Formula  Space group  System  Theory  Remark  Result
AlGaBP3  Imm2, orthorhombic  -  PBEsol+D3(BJ)-ATM  -  polycrystalline longitudinal sound velocity 7.642 km/s; transverse wave speed cT in a polycrystalline solid 4.375 km/s; Debye temperature derived from elastic moduli 565.4 K
AuGe2SiP4  Fmm2, orthorhombic  -  SevenNet-0 (machine-learned potential)  -  lowest zone-center optical phonon frequency (negative if imaginary) 49.30 1/cm
Al2PdPt2Zr3Mg  Amm2, orthorhombic  -  WC  -  electronic DOS in a window of about ±0.2 eV centered on the Fermi energy 0.525 states/eV per atom
InAlGa2P4  Cm, monoclinic  -  DFT (r2SCAN)  -  max. Γ phonon freq. (computed cell) 462.8 1/cm; mixing enthalpy with respect to C2/m GaAlP2 and C2/m GaInP2 12.08 meV per atom
MoZn3N4  I-42m, tetragonal  -  PET-OMat-S (machine-learned potential)  without LO-TO splitting  ω_max(Γ) 813 1/cm
Cu9Au2Ga  P-3m1, trigonal  -  DFT (r2SCAN)  without LO-TO splitting  ω_max(Γ) 227 1/cm
Mg2C3  Pnnm  -  DFT-PBEsol  -  computed band-gap energy 1.6 eV
LaRbF4  P4/mmm, tetragonal  -  PET-MAD-S 1.6 (machine-learned potential)  -  bulk elastic modulus 58 GPa
Li2ZnSiS4  I-4  -  DFT (LDA)  -  computed minimum direct band gap 3.323 eV
Sc3LaN4  P4/mmm, tetragonal  -  DFT-PBEsol  -  E_f -1.7 eV atom⁻¹
AlPt3  Pm-3m, cubic  uniaxially strained by -1.5% along [111]  MACE-MPA-0 (machine-learned potential)  -  lowest zone-center optical phonon frequency (negative if imaginary) 91.86 1/cm
KBrCl2  R-3m  on the lattice of RbBrCl2  DFT (LDA)  -  computed minimum direct band gap 2.435 eV
KRbBr2  R-3m, rhombohedral  -  RPA@r²SCAN  -  E_f -2.1 eV atom⁻¹
TaGaSrSe5  C2/c, monoclinic  -  DFT-PBEsol  -  E_f -0.9 eV atom⁻¹
SnHf2GeO8  C222, orthorhombic  -  SevenNet-0+D3(BJ) (machine-learned potential)  -  E_f -2.6 eV atom⁻¹
NiRhSc2  P4/mmm, tetragonal  -  hybrid DFT (HSE06)  -  electronic DOS in a window of about ±0.2 eV centered on the Fermi energy 0.386 states/eV per atom; mean Fermi velocity ⟨vF⟩ 6.461 10⁵ m/s
manganese aluminum boride MAB phase  -  +2% biaxial strain parallel to (001)  BEEF-vdW  -  net magnetic moment μ 0.2 μB/atom
GaAl2P2As  P3m1  at 2 GPa  GFN1-xTB (tight binding)  -  volume per atom 21 Å³ per atom
AlSc2Ga2N5  R3m, rhombohedral  under 6 GPa pressure  GW (G₀W₀@HSE06)  -  computed band-gap energy 2.0 eV
Al2CuPtTi2  P-6m2, hexagonal  -  hybrid DFT (HSE06)  -  lowest zone-center optical phonon frequency (negative if imaginary) 76.62 1/cm
InAlGa2As4  Cm  -  DFT-PBEsol  -  volume per atom 24 Å³ per atom
calcite-type lutetium borate  -  -  DFT (r2SCAN)  -  bulk elastic modulus 160 GPa
ditungsten nitride  P63/mmc, hexagonal  +3% biaxial strain parallel to (10-10)  DFT (r2SCAN)  without LO-TO splitting  ω_max(Γ) 520 1/cm
Sr4AsP11  P1, triclinic  -  DFT (r2SCAN)  -  E_f -0.7 eV atom⁻¹
AgCa2Sr  P4mm, tetragonal  -  r²SCAN+SOC  -  computed band-gap energy 0.0 eV
MoAu6Al  P4/mmm  -  r²SCAN+rVV10  not the ground state  E_f 0.1 eV atom⁻¹
AlHf5  Cmmm, orthorhombic  -  DFT (r2SCAN)  -  lowest zone-center optical phonon frequency (negative if imaginary) 88.59 1/cm
Ti6PdAu  Pm-3  -  DFT (r2SCAN)  -  electronic DOS in a window of about ±0.2 eV centered on the Fermi energy 1.128 states/eV per atom; Hill shear modulus 57.04 GPa; E_Hill 151.7 GPa; elastic tensor component C11 245.4 GPa; elastic tensor component C12 99.41 GPa; elastic tensor component C44 48.32 GPa
Ag2CuC3N3S3  Cm, monoclinic  +1.2% biaxial strain parallel to (001)  r²SCAN+D3(BJ)-ATM  -  computed band-gap energy 2.3 eV
NiCoFe4  P2/m, monoclinic  -  MEAM (force field)  -  volume per atom 12 Å³ per atom
AlSc4N5  I4/m, tetragonal  -  DFT (r2SCAN)  doubtful  average electron effective mass 0.30 mₑ
GeClBr  C2/m  -  rVV10  doubtful: it relaxed to a cell whose proportions differ from the given one's by over 8%  volume per atom 28 Å³ per atom